First-principles data

reaction Ru(cymene)(chd)(g) + 32 H2O(g) → Ru(s) + 16 CO2(g) + 43 H2(g), chd: 1,3-cyclohexadiene, cymene: p-cymene by CCSD(T) with measured sublimation enthalpies => reaction enthalpy ΔH at T = 298 K 14.66 eV
reaction Rh(hfac)(CO)2(g) + 4 H2(g) → Rh(s) + 3/2 CF3CHO(g) + 5/2 CO(g) + 3/2 CH4(g) + 3/2 HF(g), hfac: hexafluoroacetylacetonate by ωB97M-V with measured sublimation enthalpies (remark: this method missed its lab check) => reaction enthalpy ΔH at T = 298 K -1.28 eV